formula, symmetry, case, theory, density of electronic states g(E) within roughly 0.4 eV on either side of the Fermi level [states/eV per atom]
LiBa5Nb4O15, R-3m, "neutral Ba vacancy (site 1 of 3), 25-atom cell", LDA, 0.434